Calculated properties

## silicon (100)-(2×1) with a single chlorine on each dimer atom, etch step (*Si)2(*SiCl)SiCl + H(g) → (*Si)2SiHCl + *SiCl• (H• breaking the Si-Si dimer bond), periodic surface cell, 1.18 nm² in area
r2SCAN+rVV10 results
remark: this method missed its lab check on barriers; no saddle was found; semilocal DFT tends to lower or remove radicals' barriers; the barrier from the intact adsorbed state is unknown
activation barrier (from the start of the path): 0.00 eV

## a rearranged form of bare β-Ga2O3(010), after adsorbing 0.7 HF per nm², 1.37 nm² cell
r2SCAN+rVV10 results
remark: a rebuilt layer, which a real surface needn't reach; from a provisional projection
mean H-O ICOHP (added H bonded to 1 O): -8.99 eV
mean H-O bond order ICOBI (added H bonded to 1 O): 0.69

## amorphous In2O3, In atom (bonded to 5 O at 2.07 to 2.38 Å), defect-free, melt-quenched sample 4
HSE06 on r2SCAN geometries results
remark: such values missed their lab check, which had only other elements; a learned potential made the glass
quadrupole coupling C_Q of ¹¹⁵In: 283 MHz

## gas-phase dissociative electron attachment e⁻ + Zn(nBu) → Zn + nBu⁻
CCSD(T)//ωB97X-D3(BJ) results
remark: not checked against measurements
thermochemical threshold energy at 0 K: 0.57 eV

## gas-phase reaction GeH3I → GeH2 + HI
transition-state theory on CCSD(T)//PBE0-D3(BJ) results
remark: not checked against measurements; the saddle lies below the separated products
log10 of the high-pressure rate constant in s⁻¹ (200 °C): -8.1
log10 of the high-pressure rate constant in s⁻¹ (300 °C): -4.1
log10 of the high-pressure rate constant in s⁻¹ (400 °C): -1.3

## a-InGaZnO4 cooled at a rate of 3 × 10¹² K/s, Ga atom (bonded to 4 O; 3.96 Å from the defect) at an O vacancy (charge 0; the missing O was bonded to 3 In and 1 Zn; nearest metals Zn at 1.7 Å, In at 1.8 Å, In at 2.6 Å, In at 3.1 Å and In at 3.3 Å)
HSE06 on r2SCAN geometries results
remark: such values missed their lab check; a learned potential made the glass
quadrupole coupling C_Q of ⁷¹Ga: -14.8 MHz

## transition state of the gas-phase reaction CoCp2 + SiH(NH2)3 → CoHCp + Si(NH2)3(cyclo[CHCHCHCHCH]), quartet path; second reactant: a molecular model of a hydride on nitride; surface modeled: silicon nitride
ωB97X-D3(BJ) results
remark: another of the model's groups binds in the highest saddle, which may lie too low
magnitude of the imaginary frequency: 62 cm-1
Co-N distance (additional bond between the two reactants): 2.11 Å
Co-N Mayer bond order (additional bond between the two reactants): 0.45
Co-Si distance (additional bond between the two reactants): 2.66 Å
Co-Si Mayer bond order (additional bond between the two reactants): 0.23
total Hirshfeld charge on the first reactant's atoms: 0.04 e

## amorphous HfO2 (6.7 OH per nm²) that has undergone O-H* + MoO2Cl2 → O-MoO2Cl* + HCl, reaction MoO2Cl* + H2 → MoHO2* + HCl, 1.19 nm² of surface per supercell
ωB97M-V//r2SCAN+rVV10 results
remark: not checked against measurements; one patch of a glass that a learned potential made; the gaseous product is hardly bound there
reaction energy (from the separated reactants to the adsorbed products): 1.29 eV

## reaction Rh(CH2CHCHCH2)(Cp)* + O* → Rh(cyclo[CCHCHCHCH])(CH2CHCHCH2)* + OH* on Rh(211)
harmonic transition-state theory on r2SCAN+rVV10//rev-vdW-DF2 results
remark: the same calculation in rev-vdW-DF2 missed its lab check on barriers; DFT didn't follow the whole path; the slab's lower magnetic state isn't used
log10 of the forward rate constant in s⁻¹ (200 °C, per site at unit coverages): -3.8
log10 of the forward rate constant in s⁻¹ (300 °C, per site at unit coverages): -0.9
log10 of the forward rate constant in s⁻¹ (400 °C, per site at unit coverages): 1.2
log10 of the backward rate constant in s⁻¹ (300 °C, per site at unit coverages): -11.0

## the Σ83 (735)[11-2] symmetric tilt grain boundary in fcc Ag
r²SCAN results
remark: not checked against measurements
work of separation: 1.58 J/m²

## hydroxylated anatase TiO2(001) surface bearing 4.7 terminal OH/nm², after 3.1 OH/nm² were substituted by F, periodic surface cell, 1.28 nm² in area
RPBE//r2SCAN+rVV10 results
remark: a rebuilt layer, which a real surface needn't reach
shift of the vacuum level from the unmodified surface (against the potential deep in the slab): 0.64 eV

## Si0.5Ge0.5(100)(2×1) with one H per dimer atom, etch step (*Ge)(*GeH)(*Si)SiH + H2O(g) → (*Ge)(*GeH)(*Si)Si(OH) + H2(g) (H2O replacing H), starting geometry around one Si atom: bonds of 1.49 Å (Si-H), 2.36 Å (Si-Si), 2.40 and 2.45 Å (Si-Ge), in a cell of 1.22 nm²
r2SCAN+rVV10 results
remark: one random arrangement of the alloy
Si-O distance at the transition state (a bond that the reaction forms): 1.88 Å
H-H distance at the transition state (a bond that the reaction forms): 1.14 Å
O-H distance at the transition state (a bond that the reaction breaks): 1.14 Å
Si-H distance at the transition state (a bond that the reaction breaks): 1.75 Å
lower bound on the transition state's imaginary frequency: 1180 cm-1